Computed values

| crystal | space group | system | theory | remark | result | experiment |
|---|---|---|---|---|---|---|
| PtCu5Zn6(001) surface | Immm | 11.5 Å film | SG4 | - | computed band gap 0.0 eV | - |
| K3OBr(100) surface | P4/mbm | 7.3 Å film | HISS | doubtful: it includes the strain energy of another functional's geometry | specific surface energy 0.3 J m-2 | - |
| La2CuAl6Si4 | R-3m | Sr atom occupying a La lattice site, 1 in 8 | PBEsol | - | energy of substitution 0.6 eV | - |
| Sc4PdIn3 | P4/mmm | - | HSEsol | - | DOS near E_F (about ±0.2 eV) 0.484 states/eV per atom | - |
| BaNiGa3(100) surface | I4mm | 6.6 Å film | r²SCAN | - | specific surface energy 0.8 J m-2 | - |
| Sc5Hf3N8 | R-3m | Cl atom occupying a N lattice site (next to 2 Hf and 4 Sc), 1 in 16 | PBEsol | - | energy of substitution 3.6 eV | - |
| SrLa2Ag(110) surface | P4mm | 8.0 Å film | PBEsol | - | DOS near E_F (about ±0.2 eV) 1.183 states/eV per atom | - |
| Mg3Y3Ir2Zn | P31m | Ta substituting for Y, 1 in 9 | r²SCAN | - | energy of substitution 1.7 eV | - |
| Pd2Co8Ni | C2/m | - | PBEsol | - | V/N 11 Å^3/atom | - |
| RhPt2Zn | Cmmm | neutral Zn-on-Pt antisite, 32-atom cell, from the pure elements | HSE06 | doubtful: it includes the strain energy of another functional's geometry | defect formation enthalpy ΔH_f -0.2 eV | - |
| H6NC2OCl | P21/m | As atom occupying a C lattice site (next to 3 H), 1 in 8 | HSEsol | - | computed max. energy gap near E_F 3.485 eV; computed HOMO-LUMO gap 1.901 eV; total spin magnetic moment of the cell 1 μB; largest on-site spin moment 0.279 μB | - |
| WSi2C3(100) surface | Imm2 | 9.1 Å film | r²SCAN | - | vacuum work function 4.8 eV | - |
| beta-TaNO | - | Co atom occupying a Ta lattice site, 1 in 8 | DSH | doubtful | computed max. energy gap near E_F 1.626 eV | undoped TaNO (P21/c): band gap 2.5 eV (approximate value) |
| CdZn4Se4Te | Imm2 | - | PBEsol | - | V/N 24 Å^3/atom | - |
| La3Ni2N3P2(100) surface | I4/mmm | 7.5 Å film | vdW-DF3-opt2 | - | DOS near E_F (about ±0.2 eV) 0.537 states/eV per atom | - |
| W2IrRh | I4/mmm | (100) surface, 3.9 Å film | rMS-RPBEl | doubtful: it includes the strain energy of another functional's geometry | specific surface energy 3.2 J m-2 | - |
| CaMgY2(110) surface | P4/mmm | 5.3 Å film | MACE-MPA-0 (machine-learned potential) | - | specific surface energy 0.7 J m-2 | - |
| BiGaO3 | R-3 | - | r²SCAN+D3(BJ)-ATM | - | V/N 15 Å^3/atom | - |
| Y2C3N6 | C2/m | Mn substituting for Y, 1 in 6 | AM05 | - | total spin magnetic moment of the cell 4 μB; largest on-site spin moment 3.755 μB | - |
| FeIr3 | P4/mmm | W atom occupying a Fe lattice site, 1 in 8 | optB88-vdW | - | DOS near E_F (about ±0.4 eV) 1.038 states/eV per atom; electron spin polarization in an energy window around E_F 1.76 %; total spin magnetic moment of the cell 2.429 μB; largest on-site spin moment 2.434 μB | - |
| ilmenite-type ZnTiO3 | R-3 | Pb substituting for Ti, 1 in 8 | HSE06 | - | computed max. energy gap near E_F 4.229 eV; computed HOMO-LUMO gap 4.229 eV | undoped ZnTiO3 (R-3): band gap 3.06 eV |
| Y3Zn2Ga4 | C2/m | Hf substituting for Y (site 2 of 2), 1 in 9 | r²SCAN+SOC | - | energy of substitution 1.0 eV | - |
| beta-arsenic telluride | - | S atom occupying an As lattice site, 1 in 14 | SevenNet-0+D3(BJ) (machine-learned potential) | - | energy of substitution 0.4 eV | - |
| ScCuIn(10-10) surface | P-62m | 6.3 Å film | PBEsol | - | vacuum work function 3.8 eV | - |